Computed values

formula	space group	method	remark	enthalpy of mixing ΔH_mix with respect to pure Im-3m barium and Im-3m cesium [meV atom⁻¹]
Cs3Ba	Fm-3m	PBE	doubtful: the cell and its end members may not have kept one structure	155.8